Simulation summary

Mg₄HgCd₂ZnSb₁₆ (space group P1); r2SCAN+rVV10; B_0: 36 GPa
MgZr₃Ni₈ (space group R3m); r2SCAN; B_0: 173 GPa
LiAl3Si6 (space group Cmmm); r2SCAN; B_0: 88 GPa
TlInF6 (space group P1); r2SCAN; B_0: 45 GPa
Na2Ag4PbBr4Cl4 (space group I4/mmm); r2SCAN+rVV10; B_0: 34 GPa
Bi₂O₂Te (space group I4/mmm); r2SCAN; B_0: 80 GPa
Cs₃AsTe₃ (space group P2₁/c); r2SCAN+rVV10; B_0: 14 GPa
2H-VS₂; r2SCAN+rVV10; B_0: 49 GPa
PaS (space group Fm3̄m); r2SCAN; B_0: 128 GPa
Cd₂Ga₄SiP₄S₄ (space group P4̄); r2SCAN; B_0: 64 GPa
TiV₃Mn₆Fe₈Si₆ (space group P3̄m1); r2SCAN; B_0: 221 GPa
Mg₉GaO₈ (space group P3̄m1); r2SCAN; B_0: 144 GPa
LaSn6Ru3IrTe6 (space group R-3); r2SCAN; B_0: 89 GPa
AcCoC2 (space group P41); r2SCAN; B_0: 140 GPa
Be4AlAsSe4 (space group I-4); r2SCAN; B_0: 75 GPa
Ca4N2F (space group P4/mmm); r2SCAN; B_0: 74 GPa